Computed values

Task: estimate the r²SCAN result for RbNa2LiF4 (Cmcm).
Answer: Na NQCC (absolute value) 0.804 MHz, highest zero-field quadrupole resonance frequency of the Na nuclei 0.403 MHz, electric field gradient Vzz at Li 0.118 ×10²¹ V/m², lithium electric field gradient (EFG) asymmetry parameter 0.31, Li NQCC (absolute value) 0.115 MHz and highest zero-field quadrupole resonance frequency of the Li nuclei 0.058 MHz

Q: What does r²SCAN give for Mg3HfPd4 (I4/mmm, #139)?
A: The Pd NQCC (absolute value) is 56.7 MHz and the highest zero-field quadrupole resonance frequency of the Pd nuclei is 16.6 MHz.

Q: What does r²SCAN give for Ba2Cu2AlF12 (P-1)?
A: The Cu NQCC (absolute value) is 40.8 MHz, the highest zero-field quadrupole resonance frequency of the Cu nuclei is 20.6 MHz, the electric field gradient Vzz at Al is -1.70 ×10²¹ V/m², the aluminum electric field gradient (EFG) asymmetry parameter is 0.09, the Al NQCC (absolute value) is 6.04 MHz and the highest zero-field quadrupole resonance frequency of the Al nuclei is 1.81 MHz.

Task: estimate the r2SCAN+rVV10 result for PbInSbBr6 (P-31c, #163).
Answer: Br NQCC (absolute value) 152 MHz and highest zero-field quadrupole resonance frequency of the Br nuclei 87.8 MHz

Q: What does r2SCAN+rVV10 give for CsRbTl2Br4 (P2/m, #10)?
A: The Rb NQCC (absolute value) is 3.95 MHz and the highest zero-field quadrupole resonance frequency of the Rb nuclei is 2.06 MHz.

Q: What does r2SCAN+U give for CoCrO4 (Pnma)?
A: The Cr NQCC (absolute value) is 9.35 MHz and the highest zero-field quadrupole resonance frequency of the Cr nuclei is 4.69 MHz.

Q: What does r²SCAN give for ZrTiCS (P-3m1)?
A: The Ti NQCC (absolute value) is 3.93 MHz, the highest zero-field quadrupole resonance frequency of the Ti nuclei is 0.843 MHz, the electric field gradient Vzz at S is 2.47 ×10²¹ V/m², the sulfur electric field gradient (EFG) asymmetry parameter is 0.00, the S NQCC (absolute value) is 4.14 MHz and the highest zero-field quadrupole resonance frequency of the S nuclei is 2.07 MHz.

Q: What does r²SCAN give for ScInO3 (P63/mmc)?
A: The In NQCC (absolute value) is 194 MHz and the highest zero-field quadrupole resonance frequency of the In nuclei is 32.3 MHz.

Task: estimate the r²SCAN result for MnNiRh2 (P4/mmm, #123).
Answer: Ni NQCC (absolute value) 2.41 MHz, highest zero-field quadrupole resonance frequency of the Ni nuclei 1.21 MHz, electric field gradient Vzz at Rh -1.37 ×10²¹ V/m² and rhodium electric field gradient (EFG) asymmetry parameter 0.47

Q: What does r2SCAN+rVV10 give for BiZr2Se6 (C2/m)?
A: The Bi NQCC (absolute value) is 160 MHz and the highest zero-field quadrupole resonance frequency of the Bi nuclei is 25.8 MHz.

Q: What does r²SCAN give for GdVO4 (gadolinium orthovanadate) (I41/amd, #141)?
A: The V NQCC (absolute value) is 5.15 MHz, the highest zero-field quadrupole resonance frequency of the V nuclei is 1.10 MHz, the electric field gradient Vzz at O is 1.95 ×10²¹ V/m², the oxygen electric field gradient (EFG) asymmetry parameter is 0.72, the O NQCC (absolute value) is 1.21 MHz and the highest zero-field quadrupole resonance frequency of the O nuclei is 0.334 MHz.

Q: What does r²SCAN give for Y2Sc2BiP (I4mm)?
A: The Bi NQCC (absolute value) is 116 MHz, the highest zero-field quadrupole resonance frequency of the Bi nuclei is 19.4 MHz, the electric field gradient Vzz at P is -1.01 ×10²¹ V/m² and the phosphorus electric field gradient (EFG) asymmetry parameter is 0.00.

Q: What does r²SCAN give for wadeite-type K2TiSi3O9?
A: The Ti NQCC (absolute value) is 5.41 MHz, the highest zero-field quadrupole resonance frequency of the Ti nuclei is 1.16 MHz, the electric field gradient Vzz at Si is 3.36 ×10²¹ V/m² and the silicon electric field gradient (EFG) asymmetry parameter is 0.92.

Task: estimate the r2SCAN+U result for MnCrGeO6 (P42nm, #102).
Answer: Cr NQCC (absolute value) 34.5 MHz, highest zero-field quadrupole resonance frequency of the Cr nuclei 17.4 MHz, electric field gradient Vzz at Ge -2.04 ×10²¹ V/m², germanium electric field gradient (EFG) asymmetry parameter 0.28, Ge NQCC (absolute value) 9.65 MHz and highest zero-field quadrupole resonance frequency of the Ge nuclei 1.60 MHz

Task: estimate the r2SCAN+rVV10 result for KOsH2Cl8 (P-1, #2).
Answer: H NQCC (absolute value) 0.142 MHz and highest zero-field quadrupole resonance frequency of the H nuclei 0.107 MHz

Q: What does r²SCAN give for Eu2BiNbO6 (C2/m)?
A: The Bi NQCC (absolute value) is 41.1 MHz, the highest zero-field quadrupole resonance frequency of the Bi nuclei is 6.71 MHz, the electric field gradient Vzz at Nb is -1.57 ×10²¹ V/m², the niobium electric field gradient (EFG) asymmetry parameter is 0.41, the Nb NQCC (absolute value) is 12.1 MHz and the highest zero-field quadrupole resonance frequency of the Nb nuclei is 1.99 MHz.

Task: estimate the r²SCAN result for ScZrSe2 (Imm2).
Answer: Zr NQCC (absolute value) 13.2 MHz and highest zero-field quadrupole resonance frequency of the Zr nuclei 3.94 MHz

Q: What does r²SCAN give for HfTiCu2Ge4 (P4mm, #99)?
A: The Ti NQCC (absolute value) is 6.93 MHz, the highest zero-field quadrupole resonance frequency of the Ti nuclei is 1.48 MHz, the electric field gradient Vzz at Cu is 1.13 ×10²¹ V/m², the copper electric field gradient (EFG) asymmetry parameter is 0.67, the Cu NQCC (absolute value) is 5.99 MHz and the highest zero-field quadrupole resonance frequency of the Cu nuclei is 3.21 MHz.

Task: estimate the r²SCAN result for La2YbNbO6 (P21/c, #14).
Answer: Nb NQCC (absolute value) 76.2 MHz and highest zero-field quadrupole resonance frequency of the Nb nuclei 12.7 MHz

Q: What does r²SCAN give for TiTaGe2Sb2 (P4mm, #99)?
A: The Ta NQCC (absolute value) is 1192 MHz, the highest zero-field quadrupole resonance frequency of the Ta nuclei is 255 MHz, the electric field gradient Vzz at Ge is -13.6 ×10²¹ V/m², the germanium electric field gradient (EFG) asymmetry parameter is 0.02, the Ge NQCC (absolute value) is 64.4 MHz and the highest zero-field quadrupole resonance frequency of the Ge nuclei is 10.7 MHz.

Task: estimate the r²SCAN result for Ba3AlHO4 (Pnma, #62).
Answer: H NQCC (absolute value) 0.0026 MHz and highest zero-field quadrupole resonance frequency of the H nuclei 0.002 MHz

Q: What does r2SCAN+rVV10 give for ordered Cs0.5Li0.5Cl (C2/c, #15)?
A: The Li NQCC (absolute value) is 0.031 MHz and the highest zero-field quadrupole resonance frequency of the Li nuclei is 0.018 MHz.

Q: What does r2SCAN+rVV10 give for C15H12ClNO2 (C2)?
A: The Cl NQCC (absolute value) is 69.0 MHz and the highest zero-field quadrupole resonance frequency of the Cl nuclei is 34.6 MHz.

Q: What does r2SCAN+rVV10 give for ordered In0.5Al0.5Sb (I-42d, #122)?
A: The Al NQCC (absolute value) is 0.670 MHz, the highest zero-field quadrupole resonance frequency of the Al nuclei is 0.201 MHz, the electric field gradient Vzz at Sb is -5.34 ×10²¹ V/m², the antimony electric field gradient (EFG) asymmetry parameter is 0.80, the Sb NQCC (absolute value) is 70.1 MHz and the highest zero-field quadrupole resonance frequency of the Sb nuclei is 19.2 MHz.

Q: What does r²SCAN give for Cs2K4Zn2O5 (C2/m, #12)?
A: The Zn NQCC (absolute value) is 60.4 MHz and the highest zero-field quadrupole resonance frequency of the Zn nuclei is 17.9 MHz.

Q: What does r²SCAN give for Hf3GeN2 (P63/mmc, #194)?
A: The N NQCC (absolute value) is 0.102 MHz and the highest zero-field quadrupole resonance frequency of the N nuclei is 0.076 MHz.

Q: What does r²SCAN give for BaPd2Si2 (C2/c, #15)?
A: The Pd NQCC (absolute value) is 105 MHz, the highest zero-field quadrupole resonance frequency of the Pd nuclei is 27.9 MHz, the electric field gradient Vzz at Si is -3.11 ×10²¹ V/m² and the silicon electric field gradient (EFG) asymmetry parameter is 0.86.

Q: What does r²SCAN give for La3Zn2Ge2 (Immm, #71)?
A: The Ge NQCC (absolute value) is 15.4 MHz and the highest zero-field quadrupole resonance frequency of the Ge nuclei is 2.56 MHz.

Task: estimate the r²SCAN result for TaMnB2 (Pnma, #62).
Answer: Mn NQCC (absolute value) 21.9 MHz and highest zero-field quadrupole resonance frequency of the Mn nuclei 6.07 MHz

Q: What does r2SCAN+rVV10 give for Cs2LiAsS4 (Fddd, #70)?
A: The Li NQCC (absolute value) is 0.014 MHz, the highest zero-field quadrupole resonance frequency of the Li nuclei is 0.008 MHz, the electric field gradient Vzz at As is 0.037 ×10²¹ V/m², the arsenic electric field gradient (EFG) asymmetry parameter is 0.61, the As NQCC (absolute value) is 0.276 MHz and the highest zero-field quadrupole resonance frequency of the As nuclei is 0.146 MHz.

Q: What does r2SCAN+rVV10 give for Li2Pt(OH)6 (P-3)?
A: The O NQCC (absolute value) is 7.85 MHz, the highest zero-field quadrupole resonance frequency of the O nuclei is 2.15 MHz, the electric field gradient Vzz at H is 3.68 ×10²¹ V/m², the hydrogen electric field gradient (EFG) asymmetry parameter is 0.08, the H NQCC (absolute value) is 0.254 MHz and the highest zero-field quadrupole resonance frequency of the H nuclei is 0.196 MHz.

Task: estimate the r²SCAN result for SrLa2GeN4 (Cmcm, #63).
Answer: La NQCC (absolute value) 13.9 MHz, highest zero-field quadrupole resonance frequency of the La nuclei 2.92 MHz, electric field gradient Vzz at Ge -14.5 ×10²¹ V/m², germanium electric field gradient (EFG) asymmetry parameter 0.41, Ge NQCC (absolute value) 68.7 MHz and highest zero-field quadrupole resonance frequency of the Ge nuclei 11.3 MHz